At the r2SCAN+rVV10 level, wurtzite AlN carrying Be on the cation sublattice at 8.33% site occupancy and O on the anion sublattice at 8.33% site occupancy (unstressed, disorder represented by a single Al44Be4N44O4 quasirandom cell) shows a static permittivity perpendicular to c (at fixed strain) of 7.87 and a static permittivity along c (at fixed strain) of 9.16.
According to LAK on r2SCAN geometries, an O atom (neighbours Ga at 1.88 Å (which has 4 O), Zn at 2.02 Å (4 O), Zn at 2.18 Å (6 O), In at 2.23 Å (5 O); 3.04 Å from the defect) at an O vacancy (charge +1; the missing O was bonded to 2 In and 1 Ga; nearest metals In at 2.0 Å, Ga at 2.0 Å, In at 2.7 Å, Ga at 2.9 Å and Zn at 3.3 Å) in low-density a-InGaZnO4 (ρ = 5.53 g/cm³) (remark: not checked against measurements; a learned potential made the glass; this form is never the stable one in HSE06) has an isotropic ¹⁷O hyperfine coupling of -39.2 MHz, a principal ¹⁷O hyperfine value (smallest in size) of -24.1 MHz, a principal ¹⁷O hyperfine value (middle in size) of -24.3 MHz and a principal ¹⁷O hyperfine value (largest in size) of -69.3 MHz.